Computed values

Formula, Symmetry, System, Functional, Remark, Result
TiNbCAs, No. 164, -, PET-MAD-S 1.6 (machine-learned potential), -, lowest Γ-point phonon frequency excluding acoustic modes (imaginary reported as negative) 124.7 cm-1
Li6TaNbO8, P-1, -, DFT (PBEsol), doubtful: the cell and its end members may not have kept one structure, ΔE_mix vs. C2/m Li3TaO4 and C2/m Li3NbO4 0.097 meV/atom
Mg2Zn3STe4, R3m, -, PET-OMat-S+D3(BJ) (machine-learned potential), -, E_f -0.7 eV/atom
Nb5Ru3, No. 123, "(110) surface plane, d_slab = 9.0 Å", DFT (r2SCAN), -, vacuum work function 4.2 eV